Compound	Space group	Case	Method	Remark	Result
post-reaction complex of the ligand exchange Ga(CH3)3 + TiCl4 → Ga(CH3)2Cl + Ti(CH3)Cl3 in the gas phase	-	spin multiplicity 1	ωB97X-D3(BJ)	-	Ti-C distance (bond that the reaction forms) 2.03 Å; Ti-C Mayer bond order (bond that the reaction forms) 1.21
amorphous MoO3 with 4.1 OH/nm² (model of the native oxide on Mo)	-	reaction OH* + AcOH → OAc* + H2O (AcOH = acetic acid), 1.46 nm² periodic slab, gas held at 10 Pa	transition-state theory on r2SCAN+rVV10	not checked against measurements; one patch of a glass that a learned potential made	Arrhenius activation energy of desorption of the gaseous product (250 °C) 0.52 eV; log10 of the prefactor of desorption of the gaseous product in s⁻¹ (250 °C) 16.6; log10 of the rate constant of desorption of the gaseous product in s⁻¹ (250 °C) 11.6
thermal ALD of IrAl on Al/Ir-terminated IrAl(110) from Ir(acac)(CO)2, then AlI3, then H2	-	doses: 10 Pa for 2 s then 100 Pa for 10 s then 100 Pa for 10 s, with 5 s purges, acac: acetylacetonate	a mean-field microkinetic model on r2SCAN+rVV10//rev-vdW-DF2 (worse than guessing on published processes)	this model missed its lab check; growth from the precursor alone may be false; the model has no sink for the precursor's carbon, so any that stays limits growth; no growth of IrAl, with solid Al2O3 favoured; that may be false, as this functional puts deposition too far uphill; not yet steady	net Al growth per cycle (100 °C) 0.0069 atoms/nm²; net Ir growth per cycle (100 °C) 0.0069 atoms/nm²; net Al growth per cycle (200 °C) 0.070 atoms/nm²; net Ir growth per cycle (200 °C) 0.070 atoms/nm²
free-standing HfO2 slab (parent phase: tetragonal P42/nmc, orientation: (110), cation layers: 6)	-	Miller indices based on a 3.6 × 3.6 × 5.2 Å unit cell, each surface carrying 1 extra O in peroxide form per 26 Å² cell	one-shot HSE06 on r2SCAN+rVV10 orbitals and geometries	not checked against measurements; it may have no barrier to the lower form; only metastable; the k-mesh can miss a band edge	electron affinity (from the bulk band edge, mean of both faces) 2.37 eV
Ru (0001), bare	-	reaction Ru(EtCp)2 → C14H17Ru* + H* (by C-H scission; Ru(EtCp)2 = bis(ethylcyclopentadienyl)ruthenium) at a full inhibitor layer of ethanol (bound by EtOH → C2H5O* + ½ H2; 5.7 per nm²), less one molecule per cell,, 1.57 nm² periodic slab, gas held at 10 Pa	transition-state theory on r2SCAN+rVV10	not checked against measurements; an unconfirmed saddle; the inhibitors move aside, over an unknown barrier; with estimated vibrations	Arrhenius activation energy of the reaction from the adsorbed state (250 °C) 0.48 eV; log10 of the prefactor of the reaction from the adsorbed state in s⁻¹ (250 °C) 12.8; log10 of the rate constant of the reaction from the adsorbed state in s⁻¹ (250 °C) 8.2; log10 of the reverse rate constant in s⁻¹ (250 °C) 9.6; log10 of the reaction probability per collision (250 °C) -4.3
orthorhombic Cu3Al	Pmmn, no. 59	Al-site vacancy, a < b setting	PBEsol + dilute-defect thermodynamics with r2SCAN vibrations	the same calculation in r2SCAN missed its lab check on diffusion in compounds	log10 of the equilibrium concentration per lattice site at 400 °C (stoichiometric crystal) -12.1; log10 of the equilibrium concentration per lattice site at 400 °C (0.2 at.% excess Al) -12.5; log10 of the equilibrium concentration per lattice site at 400 °C (0.2 at.% excess Cu) -11.7
the gas-phase reaction ZrCpCl3 → ZrCpCl2 + Cl	-	-	a collision-limit estimate on CCSD(T)//PBE0-D3(BJ)	not checked against measurements	log10 of an upper bound on the high-pressure rate constant in s⁻¹ (200 °C) -32.0; log10 of an upper bound on the high-pressure rate constant in s⁻¹ (300 °C) -23.3; log10 of an upper bound on the high-pressure rate constant in s⁻¹ (400 °C) -17.2
non-crystalline In–Ga–Zn oxide with [In]:[Ga]:[Zn] = 2:1:1	-	In atom (bonded to 6 O; 2.77 Å from the defect) at an O vacancy holding two H (charge +2; as one H on metal and a hydroxyl; the missing O was bonded to 1 In, 1 Ga and 1 Zn; nearest metals Ga at 1.8 Å, Zn at 2.1 Å, In at 2.1 Å, Ga at 3.0 Å and Zn at 3.6 Å)	LAK on r2SCAN geometries	such values missed their lab check, which had only other elements; a learned potential made the glass; includes a lasting rearrangement of the glass; the sign means little, as η is near 1	quadrupole coupling C_Q of ¹¹⁵In -146 MHz
BCl3 adsorbed on Mo(110)	-	-	RPBE//rev-vdW-DF2	the same calculation in rev-vdW-DF2 missed its lab check on binding energies	harmonic free energy of adsorption at 10 Pa (200 °C) 0.28 eV; harmonic free energy of adsorption at 10 Pa (300 °C) 0.53 eV; harmonic free energy of adsorption at 10 Pa (400 °C) 0.78 eV
O-vacancy defect in a-In-Ga-Zn-O of metal composition In:Ga:Zn = 1:2:1 (atomic)	-	first shell of O site = 1 In + 1 Ga + 1 Zn, mean, n = 4 sites	HSE	a learned potential made the glass; not checked against measurements	lowest single-hop barrier (charge +2, the vacancy moves) 0.51 eV
gaseous GeH3(SH)	-	name: (sulfanyl)germane	ωB97X-D3(BJ)	-	Hirshfeld charge on the Ge atom 0.27 e; Hirshfeld charge on each lone H on the central Ge -0.06 e; Hirshfeld charge on the sulfanyl ligand -0.11 e
α-cristobalite SiO2(101) with 4.9 Q³ silanols/nm²	-	O atom (in C7H9O2Si; bonded to C and Si; accepting an H bond from O) of the adsorbed product of the step O-SiPh(OMe)2* + H2O → O-SiPh(OH)(OMe)* + MeOH (earlier: SiPh(OMe)3 binds at O-H and loses OMe as MeOH), coverage = 0.61/nm2	HSE06 ΔSCF on r2SCAN+rVV10 geometries	its lab check passed, but had no case like this; the product may have lower forms	core-level O 1s binding energy (from the vacuum level of the adsorbate-free surface, calibrated to one measured line) 537.98 eV; core-level O 1s binding-energy shift (relative to the substrate's own line) 0.03 eV